Simulation summary

PBE gives the ordered In₀.₂₅Ga₀.₅Al₀.₂₅Sb(11-20) surface (R3m) (6.6 Å film) (remark: doubtful: the gap is so narrow that the bands may be crossed or inverted) a theoretical bandgap energy of 0.1 eV.
PBE gives neutral V(As) in ordered AlP₀.₂₅As₀.₂₅Sb₀.₅ (R3m) (32-atom cell) (remark: doubtful) a cell spin magnetic moment of 0.092 Bohr magnetons and a maximum local spin moment of 0.004 Bohr magnetons.